Q: What does r2SCAN meta-GGA give for Ba2CP2Br2 (C2/m)?
A: The bulk modulus is 27 GPa.

Q: What does PET-OMAD-S (machine-learned potential) give for MgAg3Ga3 (R-3m)?
A: The bulk modulus is 72 GPa.

Task: estimate the DFT (PBEsol) result for Ti2TaSi4Ge2 (C2).
Answer: bulk modulus 159 GPa

Q: What does PET-OMat-S (machine-learned potential) give for Ag2CdGeSTe3 (Ama2)?
A: The bulk modulus is 38 GPa.